Formula, Space group, Case, Functional, Result
beta-germanium(IV) nitride, -, (0001) in-plane biaxial strain of +1.2%, SevenNet-0 (machine-learned potential), "energy relative to the unstrained cell 3.807 meV/atom; mean in-plane stress, positive in tension 3.949 GPa"
GaAl3O6, Cm, +0.75% biaxial strain in the (001) plane, DFT (PBEsol), "energy relative to the unstrained cell 1.134 meV/atom; mean in-plane stress, positive in tension 2.814 GPa"
rhombohedral neodymium oxide fluoride, -, (0001) in-plane biaxial strain of -4.5%, CHGNet 0.3.0 (machine-learned potential), "energy relative to the unstrained cell 36.58 meV/atom; mean in-plane stress, positive in tension -9.179 GPa"
monoclinic AlGaIn2O6, Cm, +6.75% [001]/[010] shear strain, MACE-MPA-0 (machine-learned potential), energy relative to the unstrained cell 2.556 meV/atom; shear stress 0.936 GPa
monoclinic W4S5Se3, Cm, (100) in-plane biaxial strain of +3%, MACE-MPA-0+D3(BJ) (machine-learned potential), "energy relative to the unstrained cell 24.71 meV/atom; mean in-plane stress, positive in tension 6.613 GPa"
8H-carborundum, -, (0001) in-plane biaxial strain of +3%, GFN1-xTB (tight binding), "energy relative to the unstrained cell 29.44 meV/atom; mean in-plane stress, positive in tension 13.25 GPa"
Ruddlesden-Popper distrontium stannate, I4/mmm, (110) in-plane biaxial strain of +1.6%, rigid-ion Morse (force field), "energy relative to the unstrained cell 4.941 meV/atom; mean in-plane stress, positive in tension 3.201 GPa"
orthorhombic SiGe, Imm2, (001) in-plane biaxial strain of -1%, DFT (PBE), "energy relative to the unstrained cell 2.109 meV/atom; mean in-plane stress, positive in tension -1.446 GPa"
wurtzite magnesia, -, (11-20) in-plane biaxial strain of -3%, SCAN, "energy relative to the unstrained cell 8.741 meV/atom; mean in-plane stress, positive in tension -3.538 GPa"
hexagonal GaI3O9, P63, (0001) in-plane biaxial strain of +1.2%, DFT (PBE), "energy relative to the unstrained cell 0.621 meV/atom; mean in-plane stress, positive in tension 0.697 GPa"
Ba2ZrSnO6, P4/mmm, -3% uniaxial strain along [001], rigid-ion Morse (force field), "energy relative to the unstrained cell 12.60 meV/atom; uniaxial stress, positive in tension -9.756 GPa"
trigonal Hg4SSeTe2, P3m1, "+2.4% strain along the [0001] axis, no transverse cell relaxation", DFT (r2SCAN), "energy relative to the unstrained cell 4.221 meV/atom; uniaxial stress, positive in tension 1.790 GPa"